Calculated properties

## a-Si3N4 with an areal density of 4.3 per nm² for NH2 and 4.3 per nm² for NH, reaction [C5H7O2]* + HfCp2Me2 → Me* + [C5H7O2]Hf(C5H5)2Me (HfCp2Me2 = bis(cyclopentadienyl)dimethylhafnium) at a full inhibitor layer of acetylacetone (enol) (bound by Hacac + NH2* → C5H7O2* + NH3; 3.4 per nm²), lateral cell area 1.16 nm², under 10 Pa of gas
transition-state theory on optB88-vdW//r²SCAN+rVV10 results
remark: not checked against measurements; from a constrained structure, not a true saddle; its edge-sharing tetrahedra may be unusually reactive; one patch of a glass that a learned potential made; the final products' energy is unknown; the slab has a lower form; with estimated vibrations
log10(r_net / s⁻¹) per site at 150 °C, competing reactions neglected: -54.7
log10(r_net / s⁻¹) per site at 250 °C, competing reactions neglected: -44.9
log10(r_net / s⁻¹) per site at 350 °C, competing reactions neglected: -38.1

## amorphous Ta2O5 surface bearing 4.7 OH groups per nm², reaction O-H* + Mo(C6H6)2 → O-Mo(C6H6)(C6H6·H)*, lateral cell area 1.27 nm², under 10 Pa of gas
transition-state theory on optB88-vdW//r²SCAN+rVV10 results
remark: r2SCAN+rVV10 missed its lab check on sticking probabilities; a lower path may exist; a structure isn't fully relaxed; one patch of a glass that a learned potential made; the product can fall back, so it assumes a further step that takes 1 s; the slab has a lower form
log10(r_net / s⁻¹) per site at 150 °C, competing reactions neglected: -1.1
log10(r_net / s⁻¹) per site at 250 °C, competing reactions neglected: -2.2
log10(r_net / s⁻¹) per site at 350 °C, competing reactions neglected: -4.1
log10(r_net / s⁻¹) per site at 450 °C, competing reactions neglected: -5.5

## SiOCH, modeled as methylated amorphous SiO2 with 2.8 Si-CH3 and 1.4 OH per nm², reaction O-H* + Ru(EtCp)2 → O-Ru(EtCp)* + EtCpH (Ru(EtCp)2 = bis(ethylcyclopentadienyl)ruthenium) at a full inhibitor layer of butyltrihydroxysilane (bound by Si(nBu)(OH)3 → SiC4H11O3* + H*; 2.8 per nm²), less one molecule per cell,, lateral cell area 1.45 nm², under 10 Pa of gas
transition-state theory on HSE06-D3(BJ)//r²SCAN+rVV10 results
remark: not checked against measurements; one patch of a glass that a learned potential made; the slab may have a lower form; with estimated vibrations
log10(r_net / s⁻¹) per site at 150 °C, competing reactions neglected: -25.4
log10(r_net / s⁻¹) per site at 250 °C, competing reactions neglected: -20.8
log10(r_net / s⁻¹) per site at 350 °C, competing reactions neglected: -17.6

## bare Ru(0001) slab, reaction MoO2Cl2 → MoOCl* + O* + Cl* (in which further bonds part too), lateral cell area 1.01 nm², under 10 Pa of gas
transition-state theory on rev-vdW-DF2//r²SCAN+rVV10 results
remark: this method missed its lab check on sticking probabilities; a higher saddle may lie on the way; other bonds change too; the adsorbed molecule has a nearly broken bond; the product can fall back, so it assumes a further step that takes 1 s; the saddle may be that of another motion; with estimated vibrations
log10(r_net / s⁻¹) per site at 150 °C, competing reactions neglected: 0.8
log10(r_net / s⁻¹) per site at 250 °C, competing reactions neglected: 0.6
log10(r_net / s⁻¹) per site at 350 °C, competing reactions neglected: 0.6
log10(r_net / s⁻¹) per site at 450 °C, competing reactions neglected: 0.5

## amorphous Al2O3 surface bearing 7.2 OH groups per nm², reaction [C4H4N]* + MoO2Cl2 → Cl* + [C4H4N]MoO2Cl at a full inhibitor layer of pyrrole (bound by pyrrole + OH* → C4H4N* + H2O; 2.7 per nm²), lateral cell area 1.11 nm², under 10 Pa of gas
transition-state theory on rev-vdW-DF2//r²SCAN+rVV10 results
remark: not checked against measurements; one patch of a glass that a learned potential made; the slab has a lower form; with estimated vibrations
log10(r_net / s⁻¹) per site at 250 °C, competing reactions neglected: -5.0
log10(r_net / s⁻¹) per site at 400 °C, competing reactions neglected: -4.1
log10(r_net / s⁻¹) per site at 550 °C, competing reactions neglected: -3.6

## Si(100)-2×1:H, with a single H on every dimer atom, reaction Si(nPr)(OMe)3 → Si(nPr)(OMe)2* + OMe* (opening one of the surface's Si-Si bonds; Si(nPr)(OMe)3 = trimethoxy(propyl)silane), lateral cell area 1.18 nm², under 10 Pa of gas
transition-state theory on ωB97M-V//r²SCAN+rVV10 results
remark: r2SCAN+rVV10 missed its lab check on sticking probabilities; the product can fall back, so it assumes a further step that takes 1 s; with estimated vibrations
log10(r_net / s⁻¹) per site at 150 °C, competing reactions neglected: -18.1
log10(r_net / s⁻¹) per site at 250 °C, competing reactions neglected: -17.2
log10(r_net / s⁻¹) per site at 350 °C, competing reactions neglected: -17.2
log10(r_net / s⁻¹) per site at 450 °C, competing reactions neglected: -17.2

## bare W(110) slab, reaction Ta(NtBu)(NMe2)3 → Ta(NtBu)(NMe2)2* + NMe2* (Ta(NtBu)(NMe2)3 = (tert-butylimido)tris(dimethylamido)tantalum), lateral cell area 1.13 nm², under 10 Pa of gas
transition-state theory on optB88-vdW//r²SCAN+rVV10 results
remark: r2SCAN+rVV10 missed its lab check on sticking probabilities; the product can fall back, so it assumes a further step that takes 1 s
log10(r_net / s⁻¹) per site at 150 °C, competing reactions neglected: 3.9
log10(r_net / s⁻¹) per site at 250 °C, competing reactions neglected: 3.6
log10(r_net / s⁻¹) per site at 350 °C, competing reactions neglected: 3.3
log10(r_net / s⁻¹) per site at 450 °C, competing reactions neglected: 3.0

## amorphous HfO2 surface bearing 6.7 OH groups per nm², reaction O-H* + HfCl4 → O-HfCl3* + HCl at a full inhibitor layer of benzenethiol (bound by PhSH + OH* → C6H5S* + H2O; 4.2 per nm²), lateral cell area 1.19 nm², under 10 Pa of gas
transition-state theory on rev-vdW-DF2//r²SCAN+rVV10 results
remark: not checked against measurements; from a constrained structure, not a true saddle; one patch of a glass that a learned potential made; other bonds change too; with estimated vibrations
log10(r_net / s⁻¹) per site at 150 °C, competing reactions neglected: -19.0
log10(r_net / s⁻¹) per site at 250 °C, competing reactions neglected: -15.6
log10(r_net / s⁻¹) per site at 350 °C, competing reactions neglected: -13.3

## amorphous MoO3 with 4.1 OH/nm² (model of the native oxide on Mo), reaction O-H* + MoCl5 → O-MoCl4* + HCl at a full inhibitor layer of ethanol (bound by EtOH + OH* → C2H5O* + H2O; 3.4 per nm²), less one molecule per cell,, lateral cell area 1.46 nm², under 10 Pa of gas
transition-state theory on rev-vdW-DF2//r²SCAN+rVV10 results
remark: not checked against measurements; a structure isn't fully relaxed; from a constrained structure, not a true saddle; its electronic state is in doubt; one patch of a glass that a learned potential made; the separated products may be too high; the top may be a constrained point on the way into the layer; with estimated vibrations
log10(r_net / s⁻¹) per site at 250 °C, competing reactions neglected: 4.1
log10(r_net / s⁻¹) per site at 400 °C, competing reactions neglected: 3.8
log10(r_net / s⁻¹) per site at 550 °C, competing reactions neglected: 3.2

## bare Cu(111) slab, reaction Hf(NEtMe)4 → Hf(NEtMe)3* + NEtMe* (Hf(NEtMe)4 = tetrakis(ethylmethylamido)hafnium) at a full inhibitor layer of butylphosphonic acid (bound by BuPO3H2 → PC4H10O3* + ½ H2; 5.4 per nm²), lateral cell area 1.48 nm², under 10 Pa of gas
transition-state theory on r²SCAN+rVV10 results
remark: not checked against measurements; a surface atom is drawn up, over an unknown barrier; from a constrained structure, not a true saddle; its electronic state is in doubt; the final products' energy is unknown; with estimated vibrations
log10(r_net / s⁻¹) per site at 150 °C, competing reactions neglected: -46.8
log10(r_net / s⁻¹) per site at 250 °C, competing reactions neglected: -39.0
log10(r_net / s⁻¹) per site at 350 °C, competing reactions neglected: -33.6

## bare TiN(100) surface, reaction Ru(dmbd)(CO)3 → Ru(dmbd)(CO)2* + CO* (Ru(dmbd)(CO)3 = tricarbonyl(2,3-dimethylbutadiene)ruthenium) at a full inhibitor layer of pyridine (bound by pyridine → C5H4N* + ½ H2; 4.5 per nm²), less one molecule per cell,, lateral cell area 1.78 nm², under 10 Pa of gas
transition-state theory on optB88-vdW//r²SCAN+rVV10 results
remark: not checked against measurements; its electronic state is in doubt; the product can fall back, so it assumes a further step that takes 1 s; with estimated vibrations
log10(r_net / s⁻¹) per site at 150 °C, competing reactions neglected: -16.2
log10(r_net / s⁻¹) per site at 250 °C, competing reactions neglected: -16.2
log10(r_net / s⁻¹) per site at 350 °C, competing reactions neglected: -16.2

## bare Co(0001), reaction [C2H3O2]* + HfCl4 → Cl* + [C2H3O2]HfCl3* at a full inhibitor layer of acetic acid (bound by AcOH → C2H3O2* + ½ H2; 6.8 per nm²), less one molecule per cell,, 1.47 nm² cell, gas at 10 Pa
transition-state theory on rev-vdW-DF2//r²SCAN+rVV10 results
remark: not checked against measurements; from a constrained structure, not a true saddle; the product can fall back, so it assumes a further step that takes 1 s; with estimated vibrations
log10(r_net / s⁻¹) per site at 150 °C, competing reactions neglected: -1.8
log10(r_net / s⁻¹) per site at 250 °C, competing reactions neglected: -1.5
log10(r_net / s⁻¹) per site at 350 °C, competing reactions neglected: -1.2